Within PBE, tetragonal Hf4Ni3Zr2 (I4/mcm, No. 140) is found to have a bulk modulus B0 of 128 GPa.

In experiments on CePO4 (P21/c), the density is 5.22 g/cm³ (298 K). CePO4 (I41/a) was studied in r2SCAN+U, where its ρ_calc equals 5.37 g/cc and its formation energy with respect to competing phases equals 55 meV/atom.